Crystal	Symmetry	Case	Functional	Remark	Result
PtNiGe2	Pmn21	(100) surface, 3.6 Å film	optB86b-vdW	-	electronic DOS in a window of about ±0.2 eV centered on the Fermi energy 0.418 states/eV per atom
orthorhombic Ti₃Sn (001) surface	-	9.4 Å thick film	rVV10	-	electronic DOS in a window of about ±0.2 eV centered on the Fermi energy 1.377 states/eV per atom
AgAl	R-3m	(11-20) surface, 4.4 Å film	PBE	-	electronic DOS in a window of about ±0.2 eV centered on the Fermi energy 0.675 states/eV per atom
TiNbGa2	Pmmm	(110) surface, 11.4 Å film	r2SCAN	-	electronic DOS in a window of about ±0.2 eV centered on the Fermi energy 0.800 states/eV per atom
ZrGeSi	C2/c	(001) surface, 11.3 Å film	PBEsol	-	electronic DOS in a window of about ±0.2 eV centered on the Fermi energy 0.480 states/eV per atom
B27 titanium monosilicide (010) surface	-	7.2 Å thick film	PBEsol	-	electronic DOS in a window of about ±0.2 eV centered on the Fermi energy 0.691 states/eV per atom
monoclinic CoNiGeSi (100) surface	P2₁	9.0 Å thick film	PBEsol	-	electronic DOS in a window of about ±0.2 eV centered on the Fermi energy 0.531 states/eV per atom
fluorite-type nickel disilicide (110) surface	-	9.5 Å thick film	vdW-DF2	-	electronic DOS in a window of about ±0.2 eV centered on the Fermi energy 0.312 states/eV per atom
rhombohedral Ti₂CoCuSb₂ (112̄0) surface	R3m	6.3 Å thick film	revPBE	-	electronic DOS in a window of about ±0.2 eV centered on the Fermi energy 0.781 states/eV per atom
cubic NbMo (110) surface	Pm3̄m	9.1 Å thick film	PBE	-	electronic DOS in a window of about ±0.2 eV centered on the Fermi energy 0.891 states/eV per atom
1T-tantalum(IV) sulfide	P3̄m1	isolated sheet, 2 monolayers	PBE+D3(BJ)	-	electronic DOS in a window of about ±0.2 eV centered on the Fermi energy 0.486 states/eV per atom
fcc zirconium (001) surface	-	6.8 Å thick film	LDA	-	electronic DOS in a window of about ±0.2 eV centered on the Fermi energy 1.958 states/eV per atom
tetragonal SrCo₂As₂	I4/mmm	-	RPBE	-	electronic DOS in a window of about ±0.2 eV centered on the Fermi energy 0.654 states/eV per atom; electron spin polarization in an energy window around EF 27.16 %; largest atomic spin magnetic moment 0.517 μB
rhombohedral ZrTi₂NbN₄ (112̄0) surface	R3m	6.1 Å thick film	PBE	-	electronic DOS in a window of about ±0.2 eV centered on the Fermi energy 0.524 states/eV per atom
TiWGe2Si2	C2	(100) surface, 6.2 Å film	LDA	-	electronic DOS in a window of about ±0.2 eV centered on the Fermi energy 0.711 states/eV per atom
trigonal TlGaSeTe	P3̄m1	isolated sheet, thickness 1 layer	LDA	-	electronic DOS in a window of about ±0.2 eV centered on the Fermi energy 0.113 states/eV per atom
rhombohedral IrCo	R3̄m	-	WC	not the ground state	electronic DOS in a window of about ±0.2 eV centered on the Fermi energy 1.438 states/eV per atom; average vF 3.832 10⁵ m/s; electron spin polarization in an energy window around EF -10.24 %; largest atomic spin magnetic moment 1.463 μB
Al2NP	R-3m	(11-20) surface, 9.4 Å film	PBEsol	-	electronic DOS in a window of about ±0.2 eV centered on the Fermi energy 0.128 states/eV per atom
PdSe2	Pa-3	(001) surface, 6.3 Å film	PBE	-	electronic DOS in a window of about ±0.2 eV centered on the Fermi energy 0.244 states/eV per atom
trigonal TaPbPCl	P3m1	-	PBE+D3(BJ)	-	electronic DOS in a window of about ±0.2 eV centered on the Fermi energy 0.355 states/eV per atom; C11 139.9 GPa; C12 40.96 GPa; C13 7.71 GPa; C33 62.62 GPa; C44 -4.74 GPa
B2 CuZn (110) surface	-	8.4 Å thick film	r²SCAN+D3(BJ)	doubtful	electronic DOS in a window of about ±0.2 eV centered on the Fermi energy 0.333 states/eV per atom
trigonal Au₃AgIn	P3m1	-	PBE+D4	-	electronic DOS in a window of about ±0.2 eV centered on the Fermi energy 0.331 states/eV per atom
monoclinic Ca₆AuMg	C2/m	-	PBE	-	electronic DOS in a window of about ±0.2 eV centered on the Fermi energy 1.152 states/eV per atom
Ta2W2Mo3	C2/m	(110) surface, 13.1 Å film	LDA	-	electronic DOS in a window of about ±0.2 eV centered on the Fermi energy 0.707 states/eV per atom